We ran r2SCAN+D4 on CaGaAsO (P63mc) (+0.75% shear strain between [0001] and [1-100]) (remark: doubtful) and found that its CBM effective mass is 0.29 m_e.